First-principles data

DFT-r2SCAN gives BaAgZn2 in R-3m (remark: without LO-TO splitting) a highest-frequency Γ mode without LO–TO splitting of 166 1/cm.
r2SCAN+D3(BJ) gives rhombohedral HfCuLiBr₆ in R3, no. 146 (remark: without LO-TO splitting) a highest-frequency Γ mode without LO–TO splitting of 253 1/cm.
PET-OMAD-S (machine-learned potential) predicts that rhombohedral AuBa₂O₂Br in R3̄m, no. 166 (remark: without LO-TO splitting) has a highest-frequency Γ mode without LO–TO splitting of 572 1/cm.
DFT-HSE06 gives rhombohedral ordered Mg₀.₂₅Cd₀.₇₅Se₀.₂₅Te₀.₇₅ in R3m, no. 160 (+1.2% shear, axes [112̄0] and [0001]) (remark: without LO-TO splitting) a highest-frequency Γ mode without LO–TO splitting of 257 1/cm.
MACE-MPA-0+D3(BJ) (machine-learned potential) gives rhombohedral AlCdAsS in R3m, no. 160 (remark: without LO-TO splitting) a highest-frequency Γ mode without LO–TO splitting of 387 1/cm.
DFT-HSE06 predicts that monoclinic SbAsV₂O₈ in P2, no. 3 (remark: without LO-TO splitting) has a highest-frequency Γ mode without LO–TO splitting of 965 1/cm.
DFT-r2SCAN gives tetragonal In₃MgBa in I4̄m2, no. 119 (biaxially strained by -0.5% in the (001) plane) (remark: without LO-TO splitting) a highest-frequency Γ mode without LO–TO splitting of 194 1/cm.
BLYP gives K3In2Br5 in I4/mmm (remark: without LO-TO splitting) a highest-frequency Γ mode without LO–TO splitting of 133 1/cm.
DFT-r2SCAN gives orthorhombic Zn₂MgSeTe₂ in Imm2, no. 44 (+6.75% shear, axes [100] and [010]) (remark: without LO-TO splitting) a highest-frequency Γ mode without LO–TO splitting of 272 1/cm.
HSE06+D3(BJ) gives ThOHCl in R-3m (remark: without LO-TO splitting) a highest-frequency Γ mode without LO–TO splitting of 1380 1/cm.
PET-MAD-S 1.6 (machine-learned potential) predicts that tetragonal AuPdZr₂ in P4/mmm, no. 123 (remark: without LO-TO splitting) has a highest-frequency Γ mode without LO–TO splitting of 217 1/cm.
GFN1-xTB (tight binding) gives rocksalt titanium(IV) carbide (under uniaxial strain of +1% in the [110] direction) (remark: without LO-TO splitting) a highest-frequency Γ mode without LO–TO splitting of 387 1/cm.
PET-OMAD-S (machine-learned potential) gives tetragonal NbLuYAsO₈ in I4̄m2, no. 119 (remark: without LO-TO splitting) a highest-frequency Γ mode without LO–TO splitting of 886 1/cm.
MACE-MPA-0 (machine-learned potential) predicts that FePtAl2 in P4/mmm (remark: without LO-TO splitting) has a highest-frequency Γ mode without LO–TO splitting of 392 1/cm.
rVV10 predicts that Bi4Se3 in R-3m (remark: without LO-TO splitting) has a highest-frequency Γ mode without LO–TO splitting of 156 1/cm.
DFT-r2SCAN predicts that trigonal PbCdTeO₆ in P312, no. 149 (using the CdSnTeO₆ cell parameters) (remark: without LO-TO splitting) has a highest-frequency Γ mode without LO–TO splitting of 698 1/cm.
PET-MAD-S 1.6 (machine-learned potential) gives rhombohedral ordered GaP₀.₄As₀.₄Sb₀.₂ in R3m, no. 160 (remark: without LO-TO splitting) a highest-frequency Γ mode without LO–TO splitting of 371 1/cm.
SevenNet-l3i5 (machine-learned potential) predicts that hexagonal Pt₂Ge in P6₃/mmc, no. 194 (using the Ni₂Ge cell parameters) (remark: without LO-TO splitting) has a highest-frequency Γ mode without LO–TO splitting of 319 1/cm.
SevenNet-0 (machine-learned potential) gives monoclinic InWO₄ in P2₁/c, no. 14 (under uniaxial strain of -3.6% in the [100] direction) (remark: without LO-TO splitting) a highest-frequency Γ mode without LO–TO splitting of 746 1/cm.
rigid-ion Morse (force field) gives orthorhombic NiMnO₂ in Cmmm, no. 65 (P = 4 GPa) (remark: without LO-TO splitting) a highest-frequency Γ mode without LO–TO splitting of 714 1/cm.
BEEF-vdW predicts that tetragonal Co₂YGe₂ in I4/mmm, no. 139 (biaxially strained by -3% in the (001) plane) (remark: without LO-TO splitting) has a highest-frequency Γ mode without LO–TO splitting of 317 1/cm.
DFT-r2SCAN predicts that triclinic SnZnCu₂S₃Se in P1, no. 1 (under uniaxial strain of +1% in the [010] direction) (remark: without LO-TO splitting) has a highest-frequency Γ mode without LO–TO splitting of 332 1/cm.
PET-OMAD-S (machine-learned potential) predicts that rhombohedral In₅N₂As₂Sb in R3m, no. 160 (remark: without LO-TO splitting) has a highest-frequency Γ mode without LO–TO splitting of 492 1/cm.
DFT-PBEsol predicts that trigonal BiCaKI₆ in P312, no. 149 (biaxially strained by -0.8% in the (0001) plane) (remark: without LO-TO splitting) has a highest-frequency Γ mode without LO–TO splitting of 186 1/cm.
MACE-MPA-0 (machine-learned potential) gives tetragonal GaAu₂Y₃ in P4/mmm, no. 123 (under uniaxial strain of +0.75% in the [100] direction) (remark: without LO-TO splitting) a highest-frequency Γ mode without LO–TO splitting of 143 1/cm.
HSE12s predicts that CaZn in Pm-3m (remark: without LO-TO splitting) has a highest-frequency Γ mode without LO–TO splitting of 156 1/cm.
DFT-HSE06 gives orthorhombic Al₅N₂As₃ in Imm2, no. 44 (remark: without LO-TO splitting) a highest-frequency Γ mode without LO–TO splitting of 710 1/cm.
MACE-MPA-0 (machine-learned potential) predicts that YMnPb in P63/mmc (on the lattice of ScMnPb) (remark: without LO-TO splitting) has a highest-frequency Γ mode without LO–TO splitting of 193 1/cm.
DFT-PBEsol gives tetragonal TaZrSi in I4/mmm, no. 139 (remark: without LO-TO splitting) a highest-frequency Γ mode without LO–TO splitting of 355 1/cm.
r2SCAN+D3(BJ) gives trigonal H₂P₂ZrO₆ in P3̄m1, no. 164 (remark: without LO-TO splitting) a highest-frequency Γ mode without LO–TO splitting of 2543 1/cm.
DFT-HSE06 gives monoclinic gadolinium disilicate in C2/m, no. 12 (remark: without LO-TO splitting) a highest-frequency Γ mode without LO–TO splitting of 1071 1/cm.
rVV10 predicts that Ca3AsBrCl2 in P4/mmm (remark: without LO-TO splitting) has a highest-frequency Γ mode without LO–TO splitting of 246 1/cm.